CaPt<sub>3</sub>P [P4mm] by HSE06 -> E<sub>f</sub> -1.00 eV atom⁻¹
Mg<sub>2</sub>ZnCd<sub>2</sub>O<sub>5</sub> [Imm2] by r²SCAN+D3(BJ)-ATM (remark: doubtful: it includes the strain energy of another functional's geometry) -> E<sub>f</sub> -1.93 eV atom⁻¹
CaY<sub>2</sub>Te<sub>3</sub> [P-3m1] by r²SCAN -> E<sub>f</sub> -1.67 eV atom⁻¹
SnCdS<sub>2</sub> [P4/mmm] by r²SCAN+rVV10 -> E<sub>f</sub> -0.60 eV atom⁻¹
Li<sub>3</sub>ReO<sub>4</sub> [I-42m] by SCAN+rVV10 -> E<sub>f</sub> -1.92 eV atom⁻¹
Tl3TaSe4 [I-43m] by PBEsol -> E<sub>f</sub> -0.51 eV atom⁻¹
Nb<sub>2</sub>VAu [P4/mmm] by HSE06 (remark: doubtful: it includes the strain energy of another functional's geometry) -> E<sub>f</sub> -0.06 eV atom⁻¹
Na<sub>3</sub>BaCa<sub>2</sub>P<sub>2</sub>Sb [Amm2] by AM05 -> E<sub>f</sub> -0.72 eV atom⁻¹
Rb<sub>2</sub>ThPbSeS<sub>3</sub> [Pm] by r²SCAN+SOC -> E<sub>f</sub> -1.59 eV atom⁻¹
SrYCuS<sub>3</sub> [Cmcm] by PET-OMAD-S (machine-learned potential) -> E<sub>f</sub> -1.77 eV atom⁻¹
CaScPO [Pmma] by MACE-MPA-0+D3(BJ) (machine-learned potential) -> E<sub>f</sub> -2.25 eV atom⁻¹
CsScSSe [R3m] by PET-OMAD-S (machine-learned potential) -> E<sub>f</sub> -1.68 eV atom⁻¹
TiRhIr2Al8 [P4/mmm] by optB88-vdW -> E<sub>f</sub> -0.54 eV atom⁻¹
NaLiO [F-43m] by HSE06 -> E<sub>f</sub> -1.43 eV atom⁻¹
Sr<sub>2</sub>CaSnTe<sub>3</sub>Se [Pm] by r²SCAN -> E<sub>f</sub> -1.60 eV atom⁻¹
YRhPdZn [F-43m] by HSE06 -> E<sub>f</sub> -0.85 eV atom⁻¹
SrGe2Br6 [C2/m] by r²SCAN (remark: doubtful: it includes the strain energy of another functional's geometry) -> E<sub>f</sub> -1.27 eV atom⁻¹
Sr<sub>2</sub>CuAgP<sub>2</sub> [P-6m2] by HSE06 (remark: doubtful: it includes the strain energy of another functional's geometry) -> E<sub>f</sub> -0.86 eV atom⁻¹
CdIn<sub>2</sub>Te<sub>2</sub>Se<sub>2</sub> [C2] by r²SCAN+D3(BJ) -> E<sub>f</sub> -0.59 eV atom⁻¹
Ba2ZnIn [Fm-3m] by r²SCAN -> E<sub>f</sub> -0.34 eV atom⁻¹
CdHg<sub>2</sub>MgTe<sub>4</sub> [I-4] by r²SCAN+D3(BJ)-ATM -> E<sub>f</sub> -0.47 eV atom⁻¹
Cd<sub>3</sub>Sc<sub>3</sub>Sb<sub>3</sub>SeS<sub>2</sub> [Cm] by PET-OMat-S (machine-learned potential) -> E<sub>f</sub> -0.59 eV atom⁻¹
YFCl<sub>2</sub> [P6<sub>3</sub>/mmc] by r²SCAN+D3(BJ) -> E<sub>f</sub> -3.29 eV atom⁻¹
Ag<sub>5</sub>Cu [Pmmm] by r²SCAN+D4+SOC -> E<sub>f</sub> 0.06 eV atom⁻¹